DFT results

rhombohedral SnGeSSe (11-20) (R3m), t<sub>film</sub> = 4.0 Å / PBE (remark: doubtful: it includes the strain energy of another functional's geometry) / surface energy per unit area 0.2 J/m^2
orthorhombic Pt<sub>2</sub>NbSi<sub>3</sub> (Pmc2<sub>1</sub>), Ge substitutional on Si (Ge<sub>Si</sub>) (next to 1 Nb, 5 Pt and 2 Si), 1 out of 12 / PET-OMat-S (machine-learned potential) / ΔE<sub>sub</sub> 0.4 eV
monoclinic Pb<sub>2</sub>GeSi<sub>3</sub>C<sub>3</sub>Sn<sub>3</sub> (Cm) / SevenNet-0 (machine-learned potential) (remark: doubtful: the cell and its end members may not have kept one structure) / GeSiCSn–PbSiCSn mixing energy (Cm endmembers as reference) 56.94 meV per atom
orthorhombic Ti<sub>2</sub>ZrHf<sub>2</sub>N<sub>5</sub> (Imm2) / SevenNet-l3i5 (machine-learned potential) / Hill-averaged shear modulus G<sub>H</sub> 126.7 GPa / Hill Young's modulus E<sub>H</sub> 326.8 GPa / Poisson's ratio from the Hill-averaged bulk and shear moduli 0.290
trigonal Mo<sub>3</sub>Ti<sub>3</sub>C<sub>2</sub>P<sub>4</sub> (P-3m1), neutral P antisite on the C site (P<sub>C</sub>), 48 atoms per supercell, pure elements as reference / PET-OMAD-S (machine-learned potential) / defect formation enthalpy ΔH<sub>f</sub> -0.8 eV
Ga4AlPAs4 (I-4m2), (100) surface, 8.0 Å film / LDA / electron affinity (EA) 4.3 eV
monoclinic Al<sub>2</sub>GaScN<sub>4</sub> (Pm), biaxial ε<sub>∥</sub> = +3% in (010) ∥ {11-20}_hex of the parent lattice / HSE06+D3(BJ)-ATM / calculated widest DOS gap near the Fermi level E<sub>F</sub> 4.037 eV / calculated HOMO-LUMO gap 4.037 eV
GaAlP2 (Pmc21), (110) surface, 10.0 Å film / PBEsol / E<sub>vac</sub> − E<sub>VBM</sub> 5.5 eV
orthorhombic PtSi (001) (Pnma), t<sub>film</sub> = 14.8 Å / PBE (remark: doubtful: it includes the strain energy of another functional's geometry) / surface energy per unit area 1.4 J/m^2
orthorhombic Ni<sub>4</sub>Pd<sub>2</sub>PtFe (Pmm2), neutral Ni monovacancy (V<sub>Ni</sub>) (site 4 of 4), -0.5% biaxial strain in the (010) plane ({100} in the parent tetragonal cell), 32-atom supercell / r2SCAN / density of states N(E) averaged over approximately E<sub>F</sub> ± 0.4 eV 0.841 states/eV per atom / degree of spin polarisation around E<sub>F</sub> -56.01 % / total spin moment per cell 26.94 Bohr magnetons / largest atomic spin magnetic moment 3.252 Bohr magnetons
trigonal MoWSe<sub>3</sub>Te (P3m1), neutral Mo antisite on the Te site (Mo<sub>Te</sub>) (next to 3 W), supercell of 36 atoms / rev-vdW-DF2 (remark: doubtful: the moment doesn't fit the electron count, so bands are partly filled on this k-mesh) / calculated HOMO-LUMO gap 0.000 eV
monoclinic PtSn<sub>2</sub>ZrSe<sub>8</sub> (P2/m), free-standing 2D crystal, number of layers: 2 / LAK / electron affinity (EA) 5.3 eV
dyscrasite (Ag<sub>3</sub>Sb) (Pmm2), Zn substitutional on Ag (Zn<sub>Ag</sub>) (site 3 of 3), dopant: Zn, 4.17% / r2SCAN / a 3.287 Å / b-axis lattice constant 4.651 Å / lattice parameter c 5.146 Å / doped-site bond distance d<sub>avg</sub>, averaged over the 12 nearest neighbours 3.002 Å / change in average atomic volume -0.119 %
4H-SnS<sub>2</sub>, free-standing 2D crystal, 1-layer slab / optB86b-vdW / electron affinity (EA) 5.4 eV; vs experiment: SnS2 (P-3m1): electron affinity = 4.2 eV
TaNbSSe3 (P3m1), Lu substituting for Ta, 1 in 4 / PET-OMat-S (machine-learned potential) (remark: doubtful: it includes the strain energy of another functional's geometry) / ΔE<sub>sub</sub> -0.4 eV
orthorhombic Ba<sub>2</sub>Ge (Pnma), Sn substitutional on Ge (Sn<sub>Ge</sub>), 1 out of 8 / PET-OMat-S+D3(BJ) (machine-learned potential) / ΔE<sub>sub</sub> -0.3 eV
hexagonal WSi<sub>2</sub> (0001), t<sub>film</sub> = 11.1 Å / r2SCAN / work function Φ 4.3 eV; vs experiment: WSi2 (I4/mmm): work function = 4.7 eV (approximate mid-value of reported values)
CsCl-type AlNi, Mn substitutional on Al (Mn<sub>Al</sub>), 1 out of 16 / PBE / ΔE<sub>sub</sub> 1.1 eV
B2 AlCo (110), t<sub>film</sub> = 12.1 Å / PET-MAD-S 1.6 (machine-learned potential) / surface energy per unit area 2.4 J/m^2
tetragonal AlIn<sub>2</sub>Sb<sub>3</sub> (100) (I-4m2), t<sub>film</sub> = 4.6 Å / LDA / calculated energy gap 1.1 eV
AgTcO4 (I41/a), neutral Ag-on-Tc antisite, 24-atom cell / HSE06 / calculated widest DOS gap near the Fermi level E<sub>F</sub> 0.363 eV / calculated HOMO-LUMO gap 0.000 eV
monoclinic Sn<sub>3</sub>SiO<sub>8</sub> (C2) / SevenNet-0 (machine-learned potential) / compression modulus 7 GPa
TaW2 (P-3m1), (10-10) surface, 7.9 Å film / revPBE / density of states N(E) averaged over approximately E<sub>F</sub> ± 0.2 eV 0.981 states/eV per atom
trigonal Ga<sub>4</sub>Se<sub>3</sub>S (P3m1), Zn substitutional on Ga (Zn<sub>Ga</sub>) (site 2 of 4), 1 out of 16 / PBE+D3(BJ) / a 3.751 Å / lattice parameter c 15.60 Å / doped-site bond distance d<sub>avg</sub>, averaged over the 4 nearest neighbours 2.384 Å / change in average atomic volume -1.383 %